Simulation summary

compound  space group  case  theory  Bader charge of the La atom (defect charge +1) [e]
ordered Mg0.5Zn0.5O  Pmc2_1  lanthanum dopant on a magnesium site, chemically ordered alloy  r2SCAN meta-GGA  2.05